First-principles data

Task: estimate the RPBE ΔSCF on r²SCAN+rVV10 geometries result for an F atom (bonded to C) of intact adsorbed CF on adsorbate-free Ru(0001) (coverage 0.99 per nm²) (remark: not checked against measurements).
Answer: F 1s BE shift (after adding the work function of the surface without adsorbates, reference: F attached to H in HF vapor) -4.00 eV

Task: estimate the r²SCAN ΔSCF on r²SCAN+rVV10 geometries result for an F atom (bonded to Mo; accepting an H bond from O; F-Mo 1.95 Å) of intact adsorbed MoF6 on amorphous Al2O3 bearing 7.2 OH groups per square nanometer (coverage 0.90 per nm²) (remark: not checked against measurements; one small patch, and a learned potential made the glass; the surface is metastable, as it has a lower form; includes a rearrangement of the slab; at best metastable, as a reacted form is lower; a bond of the surface opens).
Answer: F 1s CLS vs. Mo-bonded F in gas-phase MoF6 -3.59 eV, initial-state term of ΔEB(F 1s) relative to F attached to Mo in MoF6 gas -2.66 eV and final-state relaxation contribution to the F 1s chemical shift from fluorine bonded to molybdenum in the free MoF6 molecule -0.93 eV